1. Al(C2H5)2I adsorbed on Al-terminated γ-TiAl(110): rev-vdW-DF2 (remark: this method missed its lab check on binding energies; some starts fell apart, so it may be short-lived) G$_{ads}$ (harmonic), 10 Pa, 200 °C -0.08 eV, G$_{ads}$ (harmonic), 10 Pa, 300 °C 0.21 eV
2. cubic RuAl (space group Pm-3m, #221), vacancy-mediated migration of bismuth, substitutional on the Al site, paired with V_Al: RPBE on r²SCAN geometries (remark: the same calculation in r2SCAN missed its lab check; a structure wasn't relaxed in its final electronic state; an upper bound; the vacancy wasn't relaxed in its final electronic state) E$_a$ for diffusion at constant c$_v$ 2.58 eV
3. a-HfSiO$_4$, reaction Si-O + H2S → Si-SH + H-O of one molecule with one Si-O bond, single 1.6 Å bond picked for low TS energy, attacked Si 4-fold coordinated by O, leaving O 2-fold coordinated by Si, bond angle at that O 130°: r²SCAN on r²SCAN+rVV10 geometries (remark: the same calculation in r2SCAN+rVV10 missed its lab check on reaction energies; a learned potential made the glass; the search is unsure in glasses with a metal; the molecule splits at another bond first; the attacked bond doesn't fully break) energy of the product minus that of the free molecule plus the empty glass 0.15 eV
4. hexagonal Ta$_2$AlC (space group P6$_3$/mmc, #194), silicon interstitial defect: r2SCAN meta-GGA (remark: not checked against measurements) solution energy of Si relative to bulk Si 2.02 eV
5. bare cubic TaN(100), distorted, Cl atom (bonded to Ta of the surface) of the adsorbed product of the step MoO2Cl2 → MoO2Cl* + Cl*, coverage 0.65 per nm²: PBEsol ΔSCF on r²SCAN+rVV10 geometries (remark: not checked against measurements; the thin slab distorts; the surface is metastable, as it has a lower form; the program warned about the relaxation's electronic state; the slab is probably too thin, so it may be 0.4 eV off; the product may have lower forms) BE(Cl 2p3/2) + Φ(adsorbate-free surface) − BE(Cl 2p3/2, Cl bonded to Mo in MoO$_2$Cl$_2$ gas) -4.84 eV
6. sphalerite-structure AlN:(Be,Zr) with 25 at.% Be and 25 at.% Zr relative to all cations, fully relaxed Al$_{24}$Be$_{12}$Zr$_{12}$N$_{48}$ supercell, one special quasi-random structure: r²SCAN+rVV10 effective coordination number (ECN) of Al 4.0, d$_{mean}$(Al), bond length 1.897 Å, effective coordination number (ECN) of Zr 4.0, d$_{mean}$(Zr), bond length 2.058 Å, effective coordination number (ECN) of Be 3.6, d$_{mean}$(Be), bond length 1.805 Å
7. hydroxylated m-HfO$_2$(-111) with 2.3 terminal and 2.3 bridging OH groups per nm², band of the rock of CH3 bonded to Si (mixed with the antisymmetric Si-C stretch of CH3 bonded to Si; the lower in wavenumber of 2 such; 2 modes per cell) at the reacting site after the step O-H* + SiMe3(NMe2) → O-SiMe3* + HNMe2, cell area 1.3 nm²: r²SCAN+rVV10 (remark: such values missed their lab check in r2SCAN+rVV10; the product may have lower forms) intensity-weighted mean harmonic frequency 748 cm^-1, ω$_{harm}$ (D in place of H) 614 cm^-1
8. diffusive transport of oxygen along the Σ5[001](310) symmetric tilt GB in niobium (bcc): RPBE (remark: the same calculation in r2SCAN missed its lab check) energy change on segregation from the lowest-energy site in bulk Nb (negative if energetically favourable) -0.25 eV
9. the reaction N2O* → NO* + N* on Ru(0001) precovered with 3.1 Me-amd per nm², 1.59 nm² cell, Me-amd: N,N'-dimethylacetamidinate: optB88-vdW//rev-vdW-DF2 (remark: the same calculation in rev-vdW-DF2 missed its lab check on clean surfaces' barriers; the layer rearranges into a higher form than its reference, and a lower one may exist) transition-state energy relative to the separately adsorbed products 2.42 eV
10. RhAl (space group Pm-3m), Cu migration by the vacancy mechanism, on Rh's site, paired with a vacancy of Rh, rich limits set by the pure elements or spontaneous vacancies, ignoring other compounds: optB86b-vdW on r²SCAN geometries (remark: the same calculation in r2SCAN missed its lab check; an upper bound; diffusion in real samples may be far faster) activation energy for diffusion including vacancy formation in the rhodium-rich limit 4.95 eV, activation energy for diffusion including vacancy formation in the aluminum-rich limit 3.22 eV
11. Si$_3$H$_8$* → SiH$_3$SiH$_2$* + SiH$_3$* on Si-terminated Mo$_5$Si$_3$(110): harmonic transition-state theory on optB88-vdW//rev-vdW-DF2 (remark: the same calculation in rev-vdW-DF2 missed its lab check on barriers; it probably has a faster way to split; only an estimate, as no saddle converged; a reactant or product has no intact minimum) log10 of the backward rate constant in site⁻¹ s⁻¹ at 300 °C and unit coverages -3.5
12. amorphous In$_2$O$_3$ containing an O_i defect, at the position where it settles into a peroxide moiety at charge 0, one O threefold coordinated by In at 2.17, 2.46 and 2.46 Å, the other twofold at 2.12 and 2.22 Å: DD-PBE0 (remark: a learned potential made the glass; not checked against measurements, and a related check on crystals missed; one site in one model; may include the glass's own relaxation; includes a lasting rearrangement of the glass) (2-/0) thermodynamic transition level below the conduction band edge 0.99 eV, (2-/0) thermodynamic transition level above the valence band edge 1.67 eV
13. amorphous In-Ga-O with In:Ga = 1:5, O atom (neighbours Ga at 1.84 Å (which has 4 O), Ga at 1.84 Å (4 O), In at 2.26 Å (6 O)), pristine, quenched model 3, 1 eV broadening, energies calibrated against the measured ZnO peak: LAK with a full core hole on r²SCAN geometries (remark: such values missed their lab check; a learned potential made the glass) X-ray absorption onset E$_{onset}$ at the O K edge (0.25 Mb criterion) 532.51 eV, O K-edge absorption centroid position in the 528–548 eV window 538.32 eV, 1st peak energy in O K-XANES (of 2 peaks) 534.3 eV, O K-edge NEXAFS peak energy (2nd peak out of 2) 539.3 eV
14. β-Ga$_2$O$_3$, vanadium-on-gallium substitution, charge +1, spin 1/2, on the Ga site with 6 O at a mean 2.00 Å, about Cs symmetry, nucleus: Ga with 4 O at 1.83 to 1.88 Å, 3.47 Å from the atom with the most spin, mean of 2 alike: HSE06 hybrid DFT (remark: the isotropic part lacks core polarization) ⁶⁹Ga principal hyperfine coupling constant (smallest in magnitude) 4.00 MHz, middle principal value of A(⁶⁹Ga) by magnitude 4.21 MHz, principal value of A(⁶⁹Ga) with the greatest magnitude 5.97 MHz
15. thermal ALD of Ni2Al3 on Al-terminated Ni2Al3(10-11) from Ni(iPr-amd)2, then Al(N(CH3)2)3, then H2, doses: 10 Pa for 2 s then 100 Pa for 10 s then 100 Pa for 10 s, with 5 s purges, iPr-amd: N,N'-diisopropylacetamidinate: a mean-field microkinetic model on RPBE//rev-vdW-DF2 (worse than guessing on published processes) (remark: this model missed its lab check; the precursor already loosens a ligand as it lands; the model has no sink for the precursor's carbon, so any that stays limits growth; saturation is unsure, as dense layers rebuild the surface; self-limited growth, off the film's composition, with solid AlN favoured) net Al atom uptake per ALD cycle at 400 °C 0.00 atoms/nm², net Ni atom uptake per ALD cycle at 400 °C 1.2 atoms/nm²
16. GaAs, arsenic-on-gallium antisite adjacent to a tellurium-on-arsenic substitution, charge 0, spin 1/2, about C3v symmetry, nucleus: Ga with 4 As at 2.45 to 2.46 Å, 3.18 Å from the atom with the most spin, mean of 3 alike: HSE06 hybrid DFT (remark: rough, as it's sensitive to the k-mesh; the isotropic part lacks core polarization) ⁶⁹Ga principal hyperfine coupling constant (smallest in magnitude) -11.0 MHz, middle principal value of A(⁶⁹Ga) by magnitude -13.2 MHz, principal value of A(⁶⁹Ga) with the greatest magnitude -16.6 MHz
17. BH$_3$(ads) on Ir(211) with an initial acetylacetonate coverage of 1.6 per nm², 1.82 nm² cell, acac: acetylacetonate: optB88-vdW//rev-vdW-DF2 (remark: the same calculation in rev-vdW-DF2 missed its lab check on clean surfaces; a bond is so stretched that an adsorbate may be little more than its pieces; an adsorbed state may be short-lived; the layer has a lower arrangement that the search missed; the search may have missed a lower arrangement of the layer) adsorption energy E$_{ads}$ (negative = bound) -1.90 eV
18. Si–O bond cleavage in SiF$_3$-OSiH$_3$ (a cluster model of SiO$_2$) by H$_2$O$_2$ in aqueous solution with the reagent's O–O bond left intact, plus 3 explicit H2O, etchant conc. 1 M, proceeding associatively on a path other than the lowest found: DLPNO-CCSD(T)/CBS//B3LYP-D4 plus ωB97M-V/SMD solvation (remark: this method missed its lab check) Gibbs free energy of activation ΔG‡ at 25 °C for the greatest climb from the reactants or any previously reached minimum 80.0 kJ mol⁻¹
19. InSb (F-43m) at a substitutional Zn doping level of 4.5×10²⁰ cm⁻³ (In-site dopant fraction x = 3.12%), neutral dopant repeated periodically, cell clamped at the dopant-free r2SCAN+rVV10 lattice, SO coupling ignored: r2SCAN meta-GGA (remark: not checked against measurements) free-hole-to-acceptor ratio p/N$_A$ 1
20. α-cristobalite SiO2(101) with 2.4 OSiMe3 and 2.4 OH per nm², Cl atom (bonded to Sn; Cl-Sn 2.33 Å; one of 3 alike) of intact adsorbed SnCl4, coverage 0.61 per nm²: PBEsol ΔSCF on r²SCAN+rVV10 geometries (remark: its lab check passed, but had no case like this; one of several forms of this termination) Cl 2p3/2 BE (vs. E$_{vac}$ of the adsorbate-free surface, one-point calibration to experiment) 204.40 eV
21. Si vacancy near the SiO$_2$/Si$_{0.75}$Ge$_{0.25}$(110) interface (Si$_{0.75}$Ge$_{0.25}$ strained to Si), distance into Si$_{0.75}$Ge$_{0.25}$ from interface 1: 6.7 Å, first coordination shell of 2 Ge and 2 Si: TASK (remark: one site in one model; the same calculation in HSE06 missed its lab check) effective correlation energy U_eff at charge state 0 0.90 eV, effective correlation energy U_eff at charge state -1 0.37 eV, effective correlation energy U_eff at charge state -2 0.47 eV
22. the transition state of the gas-phase oxidative addition IrCp + CH4 → IrH(CH3)Cp, triplet path, step 2 of 2: ωB97X-D3(BJ) scissile C–H bond distance 1.47 Å, Mayer bond order (MBO) of the C–H bond cleaved during the reaction 0.38, r(Ir–C) for the bond made in the reaction 2.15 Å, Mayer bond order (MBO) of the Ir–C bond created during the reaction 0.67, r(Ir–H) for the bond made in the reaction 1.61 Å, Mayer bond order (MBO) of the Ir–H bond created during the reaction 0.62
23. single quintuple layer of AlInSe$_3$ in the α-In$_2$Se$_3$ type with Se-Al-Se-In-Se atomic sheets from the bottom, optimized from a polar initial structure, lower metal tetrahedrally and upper metal octahedrally coordinated: HSE06 on r²SCAN+rVV10 geometries (remark: not checked against measurements; another form is lower than the polar one) E$_v$ relative to the top-surface vacuum level (maximum at k = 0.12 × ΓM from Γ) -6.775 eV, conduction band edge at Γ with respect to the vacuum level above the slab -4.959 eV
24. a Si dangling bond (backed by two O and one Si) near the interface of SiO2 on Si(111), 1.4 Å into the amorphous SiO2 from interface 1, total charge 0, reaction: Si• + HF → Si-F + H: LC-ωPBE (remark: one path at one site in one model; the released atom ends up bonded, not free; not checked against measurements) IS energy referenced to the separated reactants, neutral dangling bond and gas-phase HF -0.01 eV, ΔE$_{TS}$ vs. DB⁰ + HF(g) 0.33 eV
25. rutile TiO2 (space group P42/mnm), F on O's site next to F on O's site, charge +1, spin 1/2, about C1 symmetry, nucleus: O with 3 Ti at 1.90 to 2.03 Å, 2.03 Å from the atom with the most spin: DD-PBE0 on HSE06 geometries (remark: this charge is never the stable one) a$_{iso}$(¹⁷O) 4.91 MHz, A$_{dip}$(¹⁷O) (A∥ = A$_{iso}$ + 2A_dip) -1.91 MHz, oxygen-17 quadrupole coupling constant (QCC) 1.25 MHz, net unpaired spin inside the atomic Voronoi polyhedron 0.011 electrons
26. a-Si$_3$N$_4$ (NH$_2$ areal density = 4.3 nm⁻², NH areal density = 4.3 nm⁻²), etch step (*N)2(*NH)SiF + HF(g) + HF(g) → (*N)(*NH)SiF2 + *NH + HF(g) (HF breaking the Si-N back bond (to *N), with a second HF as the proton's relay), Si site, starting coordination 1 F (1.61 Å) + 3 N (1.70, 1.78, 1.82 Å), rupture of the 1.78 Å bond, lateral cell area 1.16 nm²: r²SCAN+rVV10 (remark: one patch of a glass that a learned potential made; one site of one small amorphous model; the surface is metastable, as it has a lower form) slab valence band maximum (VBM) including surface states, relative to vacuum, before reaction -4.74 eV, pre-reaction lowest unoccupied energy level of the slab with respect to vacuum -0.89 eV
27. AlN, hafnium-on-aluminum substitution adjacent to a hydrogen interstitial defect, charge -1, spin 1/2, about C1 symmetry, nucleus: Al with 4 N at 1.88 to 1.90 Å, 3.2 Å from the atom with the most spin: DD-PBE0 on HSE06 geometries (remark: the sign means little, as η is near 1) ²⁷Al nuclear quadrupole coupling constant (NQCC) 1.95 MHz
28. gas-phase TS for protolytic formation of Ga(OH)$_3$ from Ga(C$_2$H$_5$)(OH)$_2$ and H$_2$O with release of C$_2$H$_6$, singlet reaction channel: ωB97X-D3(BJ) r(H–C) for the bond being formed 1.44 Å, MBO of the forming H–C bond 0.40
29. In-Ga-Zn oxide (amorphous, 5:1:6 metal atomic ratio), O atom (bonded to 1 Ga and 2 Zn; 3.53 Å from the defect) at interstitial H (charge -1; as a hydroxyl; nearest metals Zn at 2.3 Å, In at 2.5 Å, Ga at 2.8 Å, In at 3.0 Å and Zn at 3.2 Å): HSE06 on r²SCAN geometries (remark: such values missed their lab check; a learned potential made the glass; it may ionize in a larger cell; metals trap two of the electrons, and in HSE06 such forms are almost never as stable as charge +1; includes a lasting rearrangement of the glass) electric quadrupole coupling constant C_Q of the O-17 nucleus -2.43 MHz
30. MgF$_2$(110) slab, ligand transfer F* + SiCl2(CH3)2 → Cl* + SiFCl(CH3)2, which hands Cl to a top Mg atom (originally bonded to 5 F), 1.58 nm² surface cell: HSE06-D3(BJ)//r²SCAN+rVV10 (remark: not checked against measurements; the ligand ends on another atom) reaction energy from the most strongly bound state found to the separated products 1.41 eV
31. a CuInP2S6-type monolayer of CuSbP2S6, in a form with the mobile ion in the middle plane, moved towards the phosphorus, on the polar form's lattice: r²SCAN+rVV10 (remark: not checked against measurements) energy measured from the polar state 227.29 meV per 10-atom cell
32. monoclinic Ni$_3$Sn$_4$ (space group C2/m, #12): RPBE + Boltzmann transport (remark: the same calculation in r2SCAN missed its lab check) intrinsic (phonon) resistivity ρ$_{xx}$ along a at 373 K 28.8 uOhm cm, phonon-limited electrical resistivity along the b axis at 373 K, ρ$_{yy}$ 14.2 uOhm cm, phonon-limited ρ$_{zz}$ at T = 373 K 26.4 uOhm cm, electron–phonon-limited resistivity ρ$_{xz}$(373 K) 9.87 uOhm cm, average electrical resistivity over crystal directions at 373 K, phonon scattering only 19.5 uOhm cm